1. InGaZnO4 (P2/m), Mg on Zn's site next to interstitial H, Ga and Zn ordered in rows, charge +1, C1 symmetry, atom: the defect's H, with 1 O as neighbours: r²SCAN H···A distance (A = nearest acceptor faced by O–H, here O) 2.09 Å, donor–acceptor distance d(O···O) for the closest acceptor faced by O–H 2.78 Å, angle at H between the donor O and the nearest acceptor (O) that the O-H group faces 127 degrees